Q: What does ωB97X-D3(BJ) give for the gas-phase reaction Hf(CH3O)(MeCp)2(CH3) + SiH3NHSiH3 → Hf(N(SiH3)2)(CH3O)(MeCp)2 + CH4 (second reactant: a molecular model of an imide bridge; surface modeled: silicon nitride)?
A: The Hf–C bond distance (reacting bond, first reactant) is 2.27 angstrom, the BO_Mayer(Hf–C) of the reacting bond in reactant 1 is 1.07, the Hirshfeld charge of Hf in the first reactant is 0.56 e, the separation between the H and N atoms of the second reactant's reacting bond is 1.01 angstrom and the MBO of the reacting H–N bond in reactant 2 is 0.91.

Task: estimate the HSE result for interstitial H atom in the vicinity of the a-HfO₂/a-Al₂O₃ interface (4.5 Å into the amorphous HfO2 from interface 2, bonded to 1 O at charge +1, bonded to 2 Hf at charge -1, Fermi level at the VBM of amorphous HfO2, against H2 molecules) (remark: one site in one model; not converged with the cell's size; not checked against measurements).
Answer: defect formation energy in charge state -1 3.91 eV

Q: What does binary-encounter-Bethe (BEB) theory on Hartree-Fock orbitals with an ωB97M-V threshold give for gaseous Bi(vinyl)2 (name: divinylbismuth) (remark: not checked against measurements)?
A: The total electron-impact ionization cross section at 50 eV is 14.4 Å², the total electron-impact ionization cross section at 70 eV is 14.6 Å², the total electron-impact ionization cross section at 100 eV is 13.8 Å², the total electron-impact ionization cross section at 200 eV is 10.5 Å², the total electron-impact ionization cross section at 500 eV is 5.94 Å² and the total electron-impact ionization cross section at 1000 eV is 3.55 Å².

Task: estimate the HSE06 (partly with r2SCAN force constants) + T-matrix and Boltzmann transport result for a Siᵢ center in alpha-Al₂O₃ (space group R-3c) (charge +4, no free-carrier scattering, 1e20 defects/cm³) (remark: the same calculation in r2SCAN missed its lab check on dopants that give free carriers; the defect's scattering is probably a little low).
Answer: average rate of phonon scattering by defects at 2 THz 3.1 ns⁻¹, average rate of phonon scattering by defects at 3 THz 16 ns⁻¹, average rate of phonon scattering by defects at 4 THz 52 ns⁻¹, average rate of phonon scattering by defects at 6 THz 350 ns⁻¹, average rate of phonon scattering by defects at 8 THz 260 ns⁻¹ and average rate of phonon scattering by defects at 12 THz 280 ns⁻¹

Q: What does one-shot HSE06 on r2SCAN+rVV10 orbitals and geometries give for a free-standing (0001) film of 5 cation layers cut from layered hexagonal (P63/mmc) ZnO (indexed on a 3.4 × 3.4 × 4.4 Å cell, bare) (remark: not checked against measurements)?
A: The surface energy σ (mean of both faces) is 0.38 J m-2, the energy above the bulk wurtzite phase (P63mc) is 225.5 meV per cation and the energy of the crystal that it was cut from relative to the bulk wurtzite (P63mc) phase is 130.2 meV per cation.

Q: What does rev-vdW-DF2 give for silicon atom replacing molybdenum in a free-standing 2H-MoSe₂ monolayer (remark: not checked against measurements)?
A: The formation energy when neutral (from diamond-structure Si and bcc Mo) is 3.72 eV.

Task: estimate the r2SCAN + one-dimensional multiphonon theory with HSE06 coupling result for a vacancy of Ge next to interstitial F in diamond-cubic Ge (space group Fd-3m) (net spin 1 μB at charge 0 and 2 μB at charge -1) (remark: the spin is unsure; depends on the cell's size; from an extrapolated curve; other routes probably dominate; such values missed their lab check badly, and real capture can be far faster).
Answer: σ_n (direct multiphonon, 300 K, q = 0) 3.6e-17 cm²

Task: estimate the r²SCAN result for titanium at the (11-24)[1-100] symmetric tilt grain boundary in hcp ruthenium (most stable site, one solute atom per 0.65 nm²).
Answer: distance from the Ti solute to the nearest Ru atom 2.73 angstrom, Bader charge on the Ti solute atom 1.45 e and Voronoi cell volume of the Ti solute 15.8 Å³